Computed values

[HSE12s] Zr3Pt2AuAl3 (10-10) surface (P-62m, no. 189), 17.7 Å thin film: density of states within about 0.2 eV of the Fermi energy = 0.390 states/eV per atom